Relaxed structures from a DFT study of the reaction O-Si(OEt)3* + O3 → O-Si(OEt)2(OCHMe-OOOH)* (oxidant's insertion; following O-H* + Si(OEt)4 → O-Si(OEt)3* + EtOH; the grafted Si is bonded to one O of the surface) on α-cristobalite SiO2(101) with 4.9 single silanols per nm²

They can include metastable forms and reference structures, such as a clean host or a free molecule. Learned potentials proposed many of the starting structures, and made any amorphous part.

A slab (C6H30O70Si33), relaxed in r2SCAN+rVV10 with the first 40 atoms held:
139
Lattice="12.8567 0 0 -2.0524 12.6918 0 0 0 27.5" pbc="T T F"
H 7.08 2.814 6
H 3.353 5.987 6
H -0.375 9.16 6
H 8.755 12.333 6
H 1.73 0.184 6.474
H 10.859 3.357 6.474
H 7.132 6.53 6.474
H 3.405 9.703 6.474
O 5.86 1.102 7.332
O 2.133 4.275 7.332
O 11.262 7.448 7.332
O 7.535 10.621 7.332
Si 6.589 2.542 7.355
Si 2.862 5.715 7.355
Si -0.866 8.888 7.355
Si 8.264 12.061 7.355
Si 2.254 0.295 7.843
O 9.267 0.518 7.773
Si 11.383 3.467 7.843
O 5.539 3.691 7.773
Si 7.656 6.64 7.843
O 1.812 6.864 7.773
Si 3.929 9.813 7.843
O 10.941 10.037 7.773
O 0 2.816 7.898
O 9.129 5.989 7.898
O 5.402 9.162 7.898
O 1.675 12.335 7.898
Si 5.232 0.017 8.345
O 2.383 1.84 8.29
Si 1.505 3.19 8.345
O 11.512 5.013 8.29
Si 10.634 6.363 8.345
O 7.785 8.186 8.29
Si 6.907 9.536 8.345
O 4.058 11.358 8.29
O 7.806 2.577 8.414
O 4.078 5.75 8.414
O 0.351 8.923 8.414
O 9.481 12.096 8.414
Si 10.773 11.238 8.845
Si 9.11 1.722 8.85
O 10.408 2.68 8.862
Si 5.377 4.89 8.854
O 6.679 5.847 8.864
Si 1.65 8.065 8.853
O 2.953 9.02 8.865
O -0.773 12.184 8.867
O 5.255 0.631 9.844
O 1.524 3.843 9.815
O 10.68 7.011 9.819
O 6.923 10.161 9.833
O 5.19 4.302 10.348
O 10.501 10.661 10.327
O 8.958 1.154 10.353
O 1.455 7.499 10.356
O 0.161 2.114 11.241
O 9.219 5.329 11.198
Si 4.625 0.373 11.309
Si 0.892 3.56 11.265
Si 10.007 6.742 11.252
O 5.489 8.511 11.285
Si 6.283 9.924 11.293
O 1.772 11.651 11.258
O -0.161 4.732 11.628
O 8.981 7.936 11.594
O 5.29 11.142 11.648
O 3.611 1.576 11.679
Si 11.048 10.82 11.837
Si 9.45 1.376 11.881
Si 5.685 4.506 11.879
Si 1.936 7.672 11.893
O -0.342 10.153 11.921
O 10.92 0.76 12.14
O 7.165 3.902 12.104
O 3.41 7.065 12.115
O 5.795 6.073 12.245
O 9.57 2.944 12.256
Si 8.705 4.301 12.346
O 2.025 9.23 12.326
Si 1.158 10.591 12.31
O -1.642 12.369 12.261
O 5.777 0.348 12.443
Si 12.479 1.085 12.381
O 2.076 3.619 12.358
O 11.161 6.745 12.386
Si 4.953 7.444 12.386
O 7.462 9.919 12.402
O 8.383 0.629 12.822
Si 3.367 2.741 12.785
O 4.663 3.713 12.85
Si -0.384 5.874 12.754
O 0.895 6.864 12.835
Si 8.769 9.045 12.756
O 10.048 10.037 12.841
Si 5.107 12.265 12.81
O -0.119 1.752 13.844
O 8.905 5.021 13.801
O 1.161 11.286 13.766
O 5.106 8.061 13.88
H 0.806 1.779 14.137
O 2.935 2.128 14.217
H 9.799 4.966 14.167
O -0.74 5.188 14.188
H 8.658 7.354 14.213
H 5.999 8.263 14.184
O 8.485 8.304 14.177
O 5.083 11.64 14.29
H -0.344 4.333 14.385
H 4.402 11.008 14.582
H 3.472 1.445 14.67
H -0.048 8.798 14.662
H 6.205 1.831 14.999
H -1.168 11.026 15.02
H 11.143 8.611 15.207
Si 1.708 11.318 15.281
O 4.273 0.158 15.519
H 3.077 8.28 15.496
C -0.725 8.967 15.503
O 2.975 10.329 15.468
C -0.806 10.431 15.862
C 5.836 1.909 16.022
H 5.053 2.667 16.065
C 3.056 9.096 16.219
O 0.479 10.95 16.282
H -0.381 8.373 16.35
H 5.187 9.255 16.434
C 5.292 0.569 16.453
H 4.011 12.488 16.464
H 6.655 2.203 16.675
H -1.48 10.593 16.704
H 2.161 9.006 16.839
C 4.306 9.113 17.061
H 4.409 8.162 17.587
O 4.755 0.742 17.721
H 4.265 9.914 17.799
H 0.69 11.678 17.907
O 2.47 12.052 18.254
O 1.158 12.002 18.709

A slab (C6H30O70Si33), relaxed in r2SCAN+rVV10 with the first 40 atoms held:
139
Lattice="12.8567 0 0 -2.0524 12.6918 0 0 0 27.5" pbc="T T F"
H 7.08 2.814 6
H 3.353 5.987 6
H -0.375 9.16 6
H 8.755 12.333 6
H 1.73 0.184 6.474
H 10.859 3.357 6.474
H 7.132 6.53 6.474
H 3.405 9.703 6.474
O 5.86 1.102 7.332
O 2.133 4.275 7.332
O 11.262 7.448 7.332
O 7.535 10.621 7.332
Si 6.589 2.542 7.355
Si 2.862 5.715 7.355
Si -0.866 8.888 7.355
Si 8.264 12.061 7.355
Si 2.254 0.294 7.843
O 9.266 0.518 7.774
Si 11.383 3.467 7.843
O 5.539 3.691 7.774
Si 7.656 6.64 7.843
O 1.812 6.864 7.774
Si 3.929 9.813 7.843
O 10.942 10.037 7.774
O 0 2.816 7.898
O 9.129 5.989 7.898
O 5.402 9.162 7.898
O 1.675 12.335 7.898
Si 5.232 0.017 8.345
O 2.383 1.84 8.29
Si 1.505 3.19 8.345
O 11.512 5.013 8.29
Si 10.634 6.363 8.345
O 7.785 8.186 8.29
Si 6.907 9.536 8.345
O 4.058 11.358 8.29
O 7.806 2.577 8.414
O 4.078 5.75 8.414
O 0.351 8.923 8.414
O 9.48 12.096 8.414
Si 9.105 1.722 8.843
Si 5.379 4.892 8.846
O 10.41 2.674 8.863
O 6.679 5.85 8.863
Si 1.65 8.064 8.854
O 2.951 9.021 8.866
Si 10.775 11.239 8.852
O -0.771 12.186 8.866
O 1.548 3.815 9.83
O 10.693 7.017 9.816
O 6.914 10.175 9.828
O 5.248 0.602 9.856
O 8.886 1.157 10.333
O 5.207 4.287 10.332
O 10.533 10.685 10.349
O 1.46 7.483 10.353
O 9.26 5.31 11.182
Si 10.028 6.732 11.249
Si 4.631 0.379 11.332
O 0.164 2.107 11.259
Si 0.919 3.537 11.286
O 5.447 8.537 11.251
Si 6.263 9.937 11.284
O 1.754 11.67 11.345
O -0.13 4.723 11.621
O 8.986 7.912 11.593
O 3.641 1.604 11.684
O 5.286 11.157 11.669
Si 9.442 1.357 11.837
Si 5.723 4.524 11.847
Si 1.945 7.651 11.889
Si 11.04 10.836 11.877
O 10.902 0.693 11.968
O -0.35 10.167 12
O 7.196 3.906 12.082
O 3.421 7.045 12.114
O 9.601 2.919 12.23
O 5.844 6.1 12.169
Si 8.742 4.28 12.327
Si 4.967 7.443 12.348
O 2.034 9.212 12.309
O -1.665 12.378 12.337
Si 12.419 1.08 12.366
O 2.087 3.592 12.403
O 11.183 6.735 12.385
O 7.44 9.893 12.392
Si 1.166 10.569 12.365
O 5.782 0.365 12.469
Si 8.752 9.027 12.743
O 8.402 0.632 12.823
Si 3.422 2.767 12.797
O 4.687 3.777 12.828
Si -0.365 5.854 12.752
O 0.906 6.854 12.843
O 10.02 10.025 12.837
Si 5.116 12.284 12.831
O 12.514 1.825 13.8
O 8.947 4.996 13.783
O 5.157 8.036 13.849
O 1.231 11.171 13.864
H 9.846 4.947 14.137
H 6.062 8.223 14.127
O -0.715 5.14 14.176
H 8.638 7.326 14.183
O 8.443 8.272 14.157
O 3.163 2.155 14.271
H -0.399 4.235 14.288
O 5.104 11.682 14.318
H -0.847 9.009 14.417
H 0.11 1.376 14.537
H 3.703 1.417 14.588
H 4.374 11.15 14.681
C -1.184 8.9 15.448
Si 1.63 11.086 15.415
H 3.406 8.414 15.48
H 10.592 8.77 15.45
O -1.396 11.216 15.631
O 3.098 10.447 15.661
H 2.068 0.675 15.773
O 1.096 0.778 15.9
H -0.704 8.024 15.886
O 1.695 12.669 15.856
H 5.422 2.037 16.227
H 5.528 9.548 16.169
H 6.346 0.525 16.288
C 3.413 9.168 16.266
C -0.798 10.116 16.259
O 0.612 10.237 16.341
O -1.314 12.335 16.621
C 5.631 1.149 16.826
C 4.775 9.266 16.905
H 2.639 8.934 16.999
C 4.36 0.387 17.107
H 5.052 8.299 17.329
H -1.156 10.051 17.291
H 3.624 1.002 17.629
H 4.78 10.01 17.704
H 2.502 12.192 17.717
H 6.085 1.471 17.764
